1. bare NiSi(010), in the setting Pnma, whose b is the shortest axis, Pt atom (in C8H13Pt; bonded to 7 C, and to Si of the surface) of reacted Pt(MeCp)Me3 (split into C8H13Pt (on Si) and CH3 (on Si)), coverage 0.89 per nm²: r2SCAN+rVV10 (remark: the thin slab distorts; the surface is metastable, as it has a lower form; other products may be lower) shortest Pt–C bond length 2.06 angstrom, length of the longest platinum–carbon bond 2.42 angstrom, bond length between adsorbate Pt and surface Si 2.37 angstrom, height h above the top non-H atom of the adsorbate-free slab 2.6 angstrom